DFT results

Compound & Symmetry & Method & Remark & Calculated band gap [eV] \\
\hline
DyMgB5O10 & P21/c & HSE & 4f levels left out & 8.07 \\
β-indium iodate & - & HSE & - & 4.53 \\
Zr$_4$Al$_2$N & Pmma & GGA-PBEsol & - & 0.00 \\
Be$_2$Si$_2$C$_3$ & P-4m2 & HSE & - & 1.07 \\